DFT-PBE gives W$_2$Mo$_2$GeSi$_7$ (P4mm) a formation energy of -0.36 eV per atom.

PBE+D3(BJ) predicts that W4S5Se3 (Pm) (+1% biaxial strain in the (001) plane) has a m$_h$* (harmonic average over directions) of 0.667 m₀, a strain energy of 2.944 meV atom⁻¹ and an average of the two in-plane principal stresses (tension taken as positive) of 2.649 GPa.

DFT (LDA) gives PtNi$_3$Ge$_4$ (Pmc2$_1$) (+1.5% axial strain in the [100] direction) a D(E) averaged from about 0.4 eV below to about 0.4 eV above E$_F$ of 0.296 states/eV per atom and a uniaxial tensile stress (negative in compression) of 1.625 GPa.

DFT-PBEsol predicts that Sr$_2$Ca$_2$Sb$_2$O (Imm2) (remark: without LO-TO splitting) has a maximum zone-center phonon frequency (no LO-TO splitting) of 348 cm-1.